Simulation summary

Crystal; Space group; Case; Theory; Remark; Result; expt.
WAl₃; Pmm2, #25; neutral v_W, 32-atom cell; PBEsol; -; DOS within ~0.4 eV of E_F 0.301 states/eV per atom; -
europium dicarbide (EuC₂); I4/mmm, #139; (100) facet, 7.6 Å film; PBEsol; -; "average nearest-neighbor distance ⟨d_NN⟩ 1.714 Å; film thickness (nucleus to nucleus) 5.856 Å; min. internuclear distance 1.268 Å"; -
Ti₂As; P31m, #157; -; TM; -; DOS within ~0.4 eV of E_F 0.967 states/eV per atom; -
Re₃PtFe₄; Fmm2, #42; -; r²SCAN; doubtful: it includes the strain energy of another functional's geometry; heat of formation 0.28 eV/atom; -
Ag₃PSe₄; Pmn2₁, #31; Te_Ag (site 1 of 2), 1 in 12; r²SCAN; -; substitution energy E_sub 1.15 eV; -
NbVO₅; Pnma, #62; Ru_Nb, 1 in 4; TM; doubtful: the moment doesn't fit the electron count, so bands are partly filled on this k-mesh; "total magnetization of the cell 2.5 μB; highest spin magnetic moment among all atomic sites 1.471 μB"; -
NaSO₂; P2/c, #13; (001) facet, 5.8 Å film; HSE06; -; calculated energy band gap 3.80 eV; -
6H-silicon carbide; P6₃mc, #186; Mn_Si (site 3 of 3), 1 in 24; LDA; -; "total magnetization of the cell 3 μB; highest spin magnetic moment among all atomic sites 2.751 μB"; -
Y₅Co₂Si; Fmmm, #69; La_Y (5-fold site), 1 in 20; PBEsol; -; DOS within ~0.4 eV of E_F 0.999 states/eV per atom; -
Zr2Nb3Fe; R-3m; -; BEEF-vdW; -; mean atomic volume 18.7 A^3/atom; -
Sr₂HgGe; Fm3̄m, #225; (110) facet, 5.5 Å film; HSE06; -; electron affinity 2.68 eV; -
Ga₄PAs₃; Cm, #8; neutral As_Ga (site 1 of 8), 32-atom cell, from the pure elements; LDA; doubtful: it includes the strain energy of another functional's geometry; energy of formation 2.11 eV; -
L12 titanium trialuminide; Pm3̄m, #221; (111) facet, 9.1 Å film; MS-PBEl; -; calculated energy band gap 0.00 eV; bulk TiAl3 (phase not stated): band gap = 0 eV (metallic, no gap)
ZrNi2Si2; I4/mmm; In substituting for Si, 1 in 10; HSE06; -; DOS within ~0.4 eV of E_F 0.394 states/eV per atom; -
La2Cl5At; Pm; neutral La vacancy (next to 1 At and 8 Cl), 32-atom cell; r²SCAN; -; highest spin magnetic moment among all atomic sites 0.893 μB; -
WPt₅Zn₄; P4/mmm, #123; -; r²SCAN; -; DOS within ~0.2 eV of E_F 0.318 states/eV per atom; -
W₂SiC; Pmm2, #25; -; rev-vdW-DF2; -; DOS within ~0.4 eV of E_F 0.545 states/eV per atom; -
Sr₂PAt; R3̄m, #166; Si_P, 1 in 7; DD-r²SCANH; -; "calculated energy of the lowest unoccupied state relative to the highest occupied state 1.451 eV; total magnetization of the cell 1 μB; highest spin magnetic moment among all atomic sites 0.202 μB"; -
Ba₃FeN₃; P6₃/m, #176; P_N, 1 in 12; HSE12s; -; "total magnetization of the cell 0.106 μB; highest spin magnetic moment among all atomic sites 2.487 μB"; -
BaBF₅; Pmn2₁, #31; (100) facet, 12.4 Å film; PBEsol; -; valence band maximum below the vacuum level 8.16 eV; -
NaLiBeGeSe₄; I4̄, #82; -; MACE-MPA-0+D3(BJ) (machine-learned potential); -; mean atomic volume 22.1 A^3/atom; -
La2ScZn; P4mm; -; SevenNet-l3i5 (machine-learned potential); -; mean atomic volume 28.4 A^3/atom; -
PdNb₂S₆; C2/m, #12; neutral Hᵢ, 27-atom cell; rVV10; -; DOS within ~0.4 eV of E_F 0.195 states/eV per atom; -
HfZr₂Ti₅N₄; Pmm2, #25; C_N (next to 1 Hf and 5 Ti), 1 in 12; MACE-MPA-0 (machine-learned potential); -; substitution energy E_sub 1.94 eV; -